When TiSi2O6 in C2 is calculated with MACE-MPA-0 (machine-learned potential), the mean atomic volume is 15.2 Å³ per atom.
When RuHfSr2O6 in P4/mbm ((001) plane strained biaxially by +1%) is calculated with DFT-LDA, the mean atomic volume is 12.4 Å³ per atom.